DFT results

Mo$_2$NiIr (Pmm2) was studied in r2SCAN, where its elastic stiffness constant C$_{11}$ equals 530 GPa, its elastic stiffness constant C$_{12}$ equals 169 GPa, its elastic stiffness constant C$_{13}$ equals 181 GPa, its elastic stiffness constant C$_{22}$ equals 537 GPa, its elastic stiffness constant C$_{23}$ equals 186 GPa and its elastic stiffness constant C$_{33}$ equals 491 GPa.
TiFe$_3$ (P4/mmm) was studied in r2SCAN, where its elastic stiffness constant C$_{66}$ equals 78.8 GPa.
MoFe$_4$Ni (F$\bar{4}$3m) was studied in r2SCAN, where its elastic stiffness constant C$_{12}$ equals 92.0 GPa.
Within r2SCAN, Nb$_6$Cr$_5$Al (Immm) is found to have an elastic stiffness constant C$_{12}$ of 120 GPa, an elastic stiffness constant C$_{13}$ of 153 GPa and an elastic stiffness constant C$_{23}$ of 120 GPa.
Within r2SCAN, Cr$_5$Si (Cmmm) is found to have an elastic stiffness constant C$_{12}$ of 48.0 GPa, an elastic stiffness constant C$_{13}$ of -2.3 GPa and an elastic stiffness constant C$_{23}$ of 54.2 GPa.
Within r2SCAN, Pd2Au (C2/c) is found to have an elastic stiffness constant C$_{66}$ of 16.8 GPa, an elastic stiffness constant C$_{15}$ of -3.9 GPa and an elastic stiffness constant C$_{25}$ of 1.7 GPa.
Mg$_2$ZrTi (P4mm) was studied in r2SCAN, where its elastic stiffness constant C$_{12}$ equals 1.5 GPa and its elastic stiffness constant C$_{66}$ equals 4.1 GPa.
Within r2SCAN, Sr2Pd4AgSn3 (P-4m2) is found to have an elastic stiffness constant C$_{44}$ of 8.0 GPa.
Within r2SCAN, V2WFe (P4/mmm) is found to have an elastic stiffness constant C$_{66}$ of 47.8 GPa.
Nb9Te8 (P1) was studied in r2SCAN, where its elastic stiffness constant C$_{56}$ equals -1.6 GPa.
Ti$_4$Mn$_3$Fe (P4/mmm) was studied in r2SCAN, where its elastic stiffness constant C$_{11}$ equals 203 GPa, its elastic stiffness constant C$_{12}$ equals 39.5 GPa, its elastic stiffness constant C$_{13}$ equals 50.2 GPa and its elastic stiffness constant C$_{33}$ equals 208 GPa.
Within r2SCAN, Sr$_2$AgZn$_3$Sn$_4$ (P$\bar{4}$m2) is found to have an elastic stiffness constant C$_{44}$ of 14.4 GPa.
Within r2SCAN, Mn$_2$MoGe (I4/mmm) (remark: elastically unstable) is found to have an elastic stiffness constant C$_{11}$ of 170 GPa, an elastic stiffness constant C$_{12}$ of 178 GPa, an elastic stiffness constant C$_{13}$ of 90.8 GPa, an elastic stiffness constant C$_{33}$ of 168 GPa, an elastic stiffness constant C$_{44}$ of 81.4 GPa and an elastic stiffness constant C$_{66}$ of 122 GPa.
MnRhO$_4$ (I4$_1$md) was studied in r2SCAN+U, where its elastic stiffness constant C$_{66}$ equals 19.2 GPa.
Within r2SCAN, ScMgZn$_6$ (Amm2) is found to have an elastic stiffness constant C$_{44}$ of 1.7 GPa.
Ni$_2$P$_5$O$_{16}$ (P2/c) was studied in r2SCAN+U, where its elastic stiffness constant C$_{12}$ equals 8.1 GPa and its elastic stiffness constant C$_{13}$ equals 23.7 GPa.